DFT results

Within PET-OMat-S (machine-learned potential), a Ta substitutional on Mg (4-fold site) in dimagnesium silicate (No. 36) (1 in 12) is found to have a substitution energy of 4.76 eV. Within r2SCAN meta-GGA, a neutral Ag-on-K antisite in K$_{2}$AgVCl$_{6}$ (No. 164) (30-atom cell) is found to have a mean outward relaxation of the nearest neighbours around the defect of -0.106 angstrom and a maximum change in position of a host atom of 0.793 angstrom. Within PET-OMat-S (machine-learned potential), Hf5MoFe4 (P4/mmm) is found to have a polycrystalline shear modulus in the Voigt-Reuss-Hill approximation of 72.95 GPa, a VRH-averaged elastic modulus E of 191.0 GPa, an elastic stiffness coefficient c$_{11}$ of 298.0 GPa, an elastic stiffness coefficient c$_{12}$ of 110.4 GPa, an elastic stiffness coefficient c$_{13}$ of 96.79 GPa and an elastic stiffness coefficient c$_{33}$ of 299.1 GPa. Within r2SCAN meta-GGA, the (110) surface of TiRhCoZn (No. 216) (4.2 Å film) is found to have a workfunction of 4.52 eV. NaBa$_{3}$SrTa$_{3}$O$_{12}$ (No. 166) was studied in HSE06 hybrid DFT, where its average volume per atom equals 14.0 Å³ per atom. A neutral Ti interstitial in TiBr2 (C2/m) (36-atom cell, Ti-rich) was studied in rVV10 (remark: doubtful), where its formation enthalpy equals 2.27 eV. ScMnGe (No. 129) was studied in DFT-LDA, where its average DOS within approximately ±0.2 eV of the Fermi level equals 0.677 states/eV per atom, its electron spin polarization in an energy window around E$_{F}$ equals -15.28 % and its maximum spin magnetic moment on a single atom equals 2.382 Bohr magnetons. The (100) surface of Bi$_{2}$Se$_{2}$Te (No. 71) (10.6 Å film) was studied in HISS+SOC, where its conduction band minimum below the vacuum level equals 5.04 eV. Within HSE06 hybrid DFT, the (110) surface of VCo$_{2}$Ga$_{3}$ (No. 123) (3.9 Å film) (remark: doubtful: it includes the strain energy of another functional's geometry) is found to have a surface energy γ of 1.74 J/m2. Within DFT (PBEsol), a neutral Ge-on-Nb antisite (next to 9 Ge and 1 Si) in Ti$_{2}$Nb$_{2}$Ge$_{7}$Si (No. 5) (24-atom cell, from the pure elements) is found to have a formation enthalpy of 3.53 eV. Within DFT (PBEsol), Pb substituting for Ta in TaMn2Ge (P4/mmm) (1 in 8) is found to have a unit cell dimension a of 4.121 angstrom, a lattice parameter c of 3.061 angstrom, a ⟨d$_{NN}$⟩ (dopant site, 8-fold coordination) of 2.615 angstrom and a ΔV$_{atom}$/V$_{atom}$ of 1.452 %. A Ce substitutional on La in Mg$_{2}$LaPd$_{2}$ (No. 139) (1 in 5) was studied in DFT (PBEsol), where its unit cell dimension a equals 4.097 angstrom, its lattice parameter c equals 12.39 angstrom, its ⟨d$_{NN}$⟩ (dopant site, 8-fold coordination) equals 3.152 angstrom and its ΔV$_{atom}$/V$_{atom}$ equals -0.708 %. Within r2SCAN meta-GGA, Hg substituting for Al in MgAl2O4 (Cmcm) (1 in 12) is found to have a net spin magnetisation per cell of 1 Bohr magnetons and a maximum spin magnetic moment on a single atom of 0.240 Bohr magnetons. A neutral Cd-site vacancy (site 1 of 4) in Cd$_{5}$Hg$_{3}$Te$_{8}$ (No. 81) (32-atom cell, from the pure elements) was studied in MS0 (remark: doubtful: it includes the strain energy of another functional's geometry), where its formation enthalpy equals 2.50 eV. Within r2SCAN+rVV10, a neutral Fe-site vacancy in Ba$_{2}$FeGe$_{2}$O$_{7}$ (No. 113) (48-atom cell) is found to have a net spin magnetisation per cell of 14 Bohr magnetons and a maximum spin magnetic moment on a single atom of 3.815 Bohr magnetons. Within DFT-LDA, the (100) surface of CdZn$_{4}$SSe$_{4}$ (No. 119) (8.0 Å film) is found to have a conduction band minimum below the vacuum level of 4.14 eV. Within DFT-LDA, a Hg substitutional on Ga in GaAl$_{3}$As$_{2}$Sb$_{2}$ (No. 156) (1 in 4) (remark: doubtful: it includes the strain energy of another functional's geometry) is found to have a substitution energy of 0.80 eV. The (001) surface of MgSnGe2O6 (C2/c) (10.7 Å film) was studied in r2SCAN meta-GGA, where its calculated bandgap energy equals 3.13 eV. The (311) surface of Cu3Au-type Pt$_{3}$Sn (4.8 Å film) was studied in DFT-LDA (remark: doubtful: it includes the strain energy of another functional's geometry), where its surface energy γ equals 1.92 J/m2. Within HISS, Sc$_{6}$As$_{2}$SeS (No. 6) (remark: doubtful: it includes the strain energy of another functional's geometry) is found to have a ΔH$_{mix}$ relative to Sc$_{3}$AsSe (P21/m) and Sc$_{3}$AsS (P21/m) of 4.496 meV per atom. A Fe substitutional on As (8-fold site) in niobium diarsenide (No. 12) (1 in 24) was studied in r2SCAN meta-GGA, where its substitution energy equals 2.65 eV. Within DFT (PBEsol), FeCoSb4 (P2/m) is found to have an average volume per atom of 19.5 Å³ per atom. Within HSE06 hybrid DFT, the (010) surface of Pd$_{3}$Sb$_{2}$ (No. 72) (21.7 Å film) (remark: doubtful: it includes the strain energy of another functional's geometry) is found to have a surface energy γ of 0.58 J/m2. Within MACE-MPA-0 (machine-learned potential), a neutral Sn interstitial in Sr$_{5}$Sn$_{3}$ (No. 69) (32-atom cell, Sn-rich) is found to have a formation enthalpy of 0.42 eV.